First-principles data

cubic Ru₇Rh (Fm3̄m, cubic) was studied in MS2, where its DOS near EF (about ±0.2 eV) equals 0.953 states/eV per atom.
Within PBEsol, orthorhombic Au₂GeSe₂Te (Imm2, orthorhombic) is found to have a DOS near EF (about ±0.2 eV) of 0.200 states/eV per atom.